Simulation summary

| Formula | Space group | Case | Method | Remark | Substitution energy E_sub [eV] |
|---|---|---|---|---|---|
| palladium silicide (PdSi) | P2₁3, no. 198 | As substituting for Si (As_Si), 1/16 substitution | r2SCAN | - | 0.3 |
| ordered WGe₀.₇₅Si₁.₂₅ | Amm2, no. 38 | As substituting for Ge (As_Ge) (site 2 of 3), 1/6 substitution | r2SCAN | - | 0.4 |
| tantalum arsenide (TaAs) | I4₁md, no. 109 | Sn substituting for As (Sn_As), 1/18 substitution | optB88-vdW | doubtful: it includes the strain energy of another functional's geometry | 2.5 |
| intermetallic Mn₄Al₁₁ | P1̄, no. 2 | Cr substituting for Mn (Cr_Mn) (site 1 of 2), 1/8 substitution | PET-OMat-S+D3(BJ) (machine-learned potential) | - | 0.6 |